Q: What does r²SCAN give for the hafnium–silicon complex (HfY–SiY) in cubic Y2O3 (in its lowest form at each charge) (remark: the pair may not be bound; not checked against measurements)?
A: The minimum eigenvalue of the elastic dipole tensor P(q = +2), electron chemical potential at the VBM (positive for a defect that expands the host) is -21.3 eV, the intermediate principal value of the elastic dipole tensor (positive = expansive) for charge state +2, Fermi level at the VBM is -19.4 eV and the P1 in the +2 charge state for EF = Ev (elastic dipole principal values ordered P1 ≥ P2 ≥ P3, positive for dilatation of the crystal) is -14.3 eV.

Task: estimate the r2SCAN molecular dynamics result for one impact of a neutral 25 eV Ar atom on initially bare TiN(100), after adding 8.4 O per nm² (incident along the normal, aimed at a point 0.1 Å from the highest Ti atom, on a line that passes 0.10 Å from Ti at the top and 1.90 Å from O 0.2 Å above the top, slab at 0 K, depths below the host's highest atom, negative above it) (remark: one trajectory, not a mean).
Answer: depth z of the projectile 44.8 fs into the simulation -1.54 Å, depth z of the projectile 63.7 fs into the simulation -2.15 Å and depth z of the projectile 82 fs into the simulation -2.77 Å

Task: estimate the rev-vdW-DF2 result for MoOCl3(ads) → MoOCl2(ads) + Cl(ads) on Mo(110) at a CO precoverage of 10.7 nm⁻² (1.12 nm² cell) (remark: this method missed its lab check on clean surfaces' barriers; an adsorbed state may be short-lived; it may split as it lands; the saddle has no imaginary mode on a rigid slab; the top lies below the separated reactants or products).
Answer: ETS − EIS, with the adsorbed reactant as initial state -0.09 eV

Q: What does r2SCAN+rVV10 give for HfO2:Ti (Pca2₁, Ti on 6.25% of cation sites) ((001) film at 0% biaxial strain, one quasi-random Hf30Ti2O64 cell, uniform polarization reversal with oxygen crossing the cation planes, through Pbcm) (remark: not checked against measurements)?
A: The energy barrier to polarisation reversal, ΔEb is 155.2 meV per formula unit, the energy of the polarization-reversed state with respect to the starting state, for a fixed dopant arrangement is 0.1 meV per formula unit and the ½ΔP on switching, c-axis component is 68.8 μC cm⁻².